DFT results

1. gas-phase reaction IrF3 + SiH4 → IrHF2 + SiH3F: ωB97M(2)//PBE0-D3(BJ) (remark: not checked against measurements) reaction enthalpy at 298 K -215.0 kJ/mol
2. the gas-phase reaction Zn(C2H5)(hfac) → Zn(C2H5) + hfac, hfac: hexafluoroacetylacetonate: r2SCAN-D4//PBE0-D3(BJ) (remark: not checked against measurements) reaction enthalpy at 298 K 421.8 kJ/mol
3. the gas-phase reaction PI3 + NH3 → PI2(NH2) + HI: ωB97M-V//PBE0-D3(BJ) (remark: not checked against measurements) reaction enthalpy at 298 K 10.5 kJ/mol, Gibbs energy of reaction at 298 K and 1 bar 7 kJ/mol, Gibbs energy of reaction at 500 K and 1 bar 4 kJ/mol, Gibbs energy of reaction at 700 K and 1 bar -1 kJ/mol
4. gas-phase reaction cyclo[C(CH2)CHCHCHCH] → cyclo[C(CH2)CHCCHCH] + H: r2SCAN+rVV10//PBE0-D3(BJ) (remark: not checked against measurements) reaction enthalpy at 298 K 463.8 kJ/mol